{"compound": "lithium ruthenium oxide (LiRuO4)", "space_group": "Cmcm, #63", "method": "r2SCAN meta-GGA", "saturation magnetisation μ_0M_s [T]": 0.15, "spin polarization P at the Fermi energy [%]": 100}
{"compound": "nickel germanide (Ni7Ge4)", "space_group": "P-6m2, #187", "method": "r2SCAN meta-GGA", "number of electrons in occupied 3d states per Ni atom": 8.9, "DOS-weighted average of E − E_F over occupied Ni 3d states [eV]": -2.20, "number of electrons in occupied 4s states per Ge atom": 1.5, "DOS-weighted average of E − E_F over occupied Ge 4s states [eV]": -9.76, "number of electrons in occupied 4p states per Ge atom": 3.0, "DOS-weighted average of E − E_F over occupied Ge 4p states [eV]": -4.54}
{"compound": "C7H13ClN2O", "space_group": "P-1, #2", "method": "r2SCAN+rVV10", "main component V_zz of the EFG tensor at O [×10²¹ V/m²]": 19.5, "oxygen electric field gradient (EFG) asymmetry parameter": 0.70, "O quadrupolar coupling constant C_Q (absolute value) [MHz]": 12.1, "highest-frequency O NQR line [MHz]": 3.36, "main component V_zz of the EFG tensor at Cl [×10²¹ V/m²]": -3.02, "chlorine electric field gradient (EFG) asymmetry parameter": 0.52}
{"compound": "Y-Ag-Al compound YAgAl3", "space_group": "I4mm, #107", "method": "r2SCAN meta-GGA", "elastic modulus c11 [GPa]": 135, "elastic modulus c12 [GPa]": 62.1, "elastic modulus c13 [GPa]": 67.3, "elastic modulus c33 [GPa]": 136, "elastic modulus c44 [GPa]": 54.7, "elastic modulus c66 [GPa]": 60.8}
{"compound": "C32H20Co2N2O8", "space_group": "C2/m, #12", "method": "HSE06 hybrid DFT", "calculated direct band gap [eV]": 2.85, "calculated band gap with SOC [eV]": 2.79}
{"compound": "calcium gold silicide (Ca3Au2Si3)", "space_group": "Cmcm, #63", "method": "r2SCAN meta-GGA", "PDOS(E_F) of calcium 3d orbitals per eV per atom of Ca": 0.27, "PDOS(E_F) of gold 5d orbitals per eV per atom of Au": 0.091, "PDOS(E_F) of silicon 3p orbitals per eV per atom of Si": 0.46}
{"compound": "C36 ThMg2", "space_group": "P63/mmc", "method": "r2SCAN meta-GGA", "distance between nearest magnesium atoms [angstrom]": 2.94, "distance between nearest thorium atoms [angstrom]": 3.50, "Th–Mg nearest-neighbor distance [angstrom]": 3.51}
{"compound": "Sc-Ag-In compound Sc3Ag2In4", "space_group": "C2/m, #12", "method": "r2SCAN meta-GGA", "PDOS(E_F) of scandium 3d orbitals per eV per atom of Sc": 0.95, "PDOS(E_F) of silver 4d orbitals per eV per atom of Ag": 0.062, "PDOS(E_F) of indium 5s orbitals per eV per atom of In": 0.024, "PDOS(E_F) of indium 5p orbitals per eV per atom of In": 0.29}
{"compound": "Na4Ge2Te5", "space_group": "P-1, #2", "method": "HSE06 hybrid DFT", "calculated direct band gap [eV]": 1.76, "calculated band gap with SOC [eV]": 1.63, "calculated lowest direct bandgap including spin-orbit interaction [eV]": 1.73}
{"compound": "Pt3BiSbSe2", "space_group": "C2/m, #12", "method": "r2SCAN meta-GGA", "PDOS(E_F) of platinum 5d orbitals per eV per atom of Pt": 0.22, "PDOS(E_F) of bismuth 6s orbitals per eV per atom of Bi": 0.011, "PDOS(E_F) of bismuth 6p orbitals per eV per atom of Bi": 0.37, "PDOS(E_F) of antimony 5s orbitals per eV per atom of Sb": 0.048, "PDOS(E_F) of antimony 5p orbitals per eV per atom of Sb": 0.34, "PDOS(E_F) of selenium 4p orbitals per eV per atom of Se": 0.16}
{"compound": "C10H11ClO3", "space_group": "Cc, #9", "method": "r2SCAN+rVV10", "main component V_zz of the EFG tensor at Cl [×10²¹ V/m²]": 35.3, "chlorine electric field gradient (EFG) asymmetry parameter": 0.02, "Cl quadrupolar coupling constant C_Q (absolute value) [MHz]": 69.8, "highest-frequency Cl NQR line [MHz]": 34.9}
{"compound": "Mg-Au-Ga compound Mg3Au12Ga", "space_group": "P4/mmm, #123", "method": "r2SCAN meta-GGA", "volume-normalized absorption cross section of a small nanosphere in water (400–700 nm) [μm²/μm³]": 24, "volume-normalized absorption cross section of a small nanosphere in water (700–1350 nm) [μm²/μm³]": 2.0}